Simulation summary

| Crystal | Symmetry | Functional | Volume [Å³ per atom] |
|---|---|---|---|
| GaSb | P42/mnm | DFT (PBEsol) | 30.2 |